DFT results

AlCuGa2O5 (P3m1) | rev-vdW-DF2 | formation energy -1.8 eV per atom